DFT results

| formula | case | functional | remark | result |
|---|---|---|---|---|
| (La, Ta)-codoped t-HfO2 (P42/nmc) with dopants on 6.25% and 6.25% of cation sites, respectively | clamped to the polar phase's (001) plane at -2% biaxial strain, in its own lowest orientation, one quasi-random Hf28La2Ta2O64 cell | r2SCAN+rVV10 | the tetragonal cell is distorted, and is tetragonal only on average | mean Born effective charge of La 4.26 e; mean Born effective charge of Hf 5.22 e; mean Born effective charge of Ta 6.11 e; mean Born effective charge of O -2.61 e |
| monoclinic ZrO2, space group P21/c, doped with lanthanum (6.25% of cation sites) and containing 1.56% compensating oxygen vacancies | clamped to the polar phase's (001) plane at 0% biaxial strain, in its own lowest orientation, one quasi-random Zr30La2O63 cell | r2SCAN+rVV10 | - | mean Born effective charge of La 4.34 e; mean Born effective charge of Zr 5.28 e; mean Born effective charge of O -2.65 e |
| monoclinic P21/c Hf0.5Zr0.5O2 co-doped with La (3.12%) and Ta (3.12%) on the cation sublattice | stress-free, one quasi-random Hf15Zr15LaTaO64 cell | r2SCAN+rVV10 | - | mean Born effective charge of La 4.30 e; mean Born effective charge of Hf 5.20 e; mean Born effective charge of Zr 5.26 e; mean Born effective charge of Ta 6.27 e; mean Born effective charge of O -2.62 e |
| t-HfO2:La (P42/nmc) with 6.25% La on the cation sublattice and 1.56% charge-compensating V_O on the O sublattice | clamped to the polar phase's (001) plane at -2% biaxial strain, in its own lowest orientation, one quasi-random Hf30La2O63 cell | r2SCAN+rVV10 | the tetragonal cell is distorted, and is tetragonal only on average | mean Born effective charge of La 4.22 e; mean Born effective charge of Hf 5.20 e; mean Born effective charge of O -2.61 e |
| tetragonal ZrO2 (P42/nmc) whose cation sites are 6.25% La and 6.25% Gd and whose O sites are 3.12% vacant for charge compensation | stress-free, one quasi-random Zr28La2Gd2O62 cell | r2SCAN+rVV10 | - | mean Born effective charge of La 4.24 e; mean Born effective charge of Zr 5.39 e; mean Born effective charge of Gd 4.09 e; mean Born effective charge of O -2.70 e |
| t-Hf0.5Zr0.5O2:La (P42/nmc) with 6.25% La on the cation sublattice and 1.56% charge-compensating V_O on the O sublattice | clamped to the polar phase's (111) plane at +1% biaxial strain, in its own lowest orientation, one quasi-random Hf15Zr15La2O63 cell | r2SCAN+rVV10 | the tetragonal cell is distorted, and is tetragonal only on average | mean Born effective charge of La 4.25 e; mean Born effective charge of Hf 5.22 e; mean Born effective charge of Zr 5.35 e; mean Born effective charge of O -2.65 e |
| polar Pca2₁ phase of Hf0.5Zr0.5O2 with 6.25 cat.% La and compensating vacancies on 1.56% of O sites | stress-free, one quasi-random Hf15Zr15La2O63 cell | r2SCAN+rVV10 | - | mean Born effective charge of La 4.30 e; mean Born effective charge of Hf 5.23 e; mean Born effective charge of Zr 5.29 e; mean Born effective charge of O -2.64 e |